r²SCAN+rVV10 run on free-standing HfO2 slab (parent phase: tetragonal P42/nmc, orientation: (112), cation layers: 8), hkl in the 3.6 × 3.6 × 5.2 Å cell setting, 1 HF/36 Å² adsorbed on each face (remark: not checked against measurements; it may have no barrier to the lower form; only metastable) finished: change from the bulk in the spacing between cation layers 2 and 3 (counted from the surface, mean of both faces) = 4.4 %, change from the bulk in the spacing between cation layers 3 and 4 (counted from the surface, mean of both faces) = 0.0 %, change from the bulk in the spacing between cation layers 4 and 5 (counted from the surface, mean of both faces) = 1.0 %